Crystal; Symmetry; System; Theory; Remark; Result; experiment
CaSnSe2; R-3m; -; DFT (LDA); -; mean electron mass 0.19 m_e; -
HfTiSi; P4/nmm; [110] axis strained by +2.4%, remaining dimensions unchanged; TM; -; "density of states within about 0.2 eV of the Fermi level 0.815 states/eV per atom; energy relative to the unstrained cell 7.358 meV/atom; uniaxial stress, positive in tension 6.226 GPa"; -
LiLuSTe; P3m1; -; HISS; without LO-TO splitting; top optical phonon 390 cm-1; -
CdZn3Te4; P-4m2; (001) plane strained biaxially by +0.8%; DFT-PBEsol; -; "energy relative to the unstrained cell 0.672 meV/atom; mean in-plane stress, positive in tension 0.454 GPa"; -
YNi2GeAs; Fmm2; -; DFT-PBEsol; -; density of states within about 0.4 eV of the Fermi level 0.529 states/eV per atom; -
RhPt3; Pmmm; -; DFT-r2SCAN; -; volume 14.9 Å³/atom; -
Ti2TaVC4; R-3m; -; MACE-MPA-0 (machine-learned potential); -; energy of formation -0.74 eV/atom; -
CsLuSe2; P-3m1; -; MS0; -; volume 31.8 Å³/atom; -
BaHgGa2Al; I-4m2; on the lattice of BaZnGa2Al; PET-MAD-S 1.6 (machine-learned potential); without LO-TO splitting; top optical phonon 245 cm-1; -
Cu2SbAsS8; C2; on the lattice of Cu2SbPS8; r²SCAN+D3(BJ); -; lowest optical phonon at the zone centre (negative if imaginary) 50.30 cm⁻¹; -
NiAs-type aluminum arsenide; -; -; DFT-r2SCAN; -; "density 4.680 g/cm³; mean distance to the nearest neighbour 2.625 Å; lattice constant a 3.751 Å; lattice constant c 5.934 Å; shortest distance from Al to another atom 2.625 Å"; AlAs (cubic, F-43m): density 3.76 g/cm³ (300 K)
Al4NAs3; Amm2; +1% biaxial strain in the (001) plane; DFT-PBEsol; -; computed band gap 0.00 eV; -